Computed values

| crystal | symmetry | method | calculated smallest direct gap [eV] |
|---|---|---|---|
| triclinic PtSe2Cl6 | P-1, No. 2 | r²SCANh | 2.487 |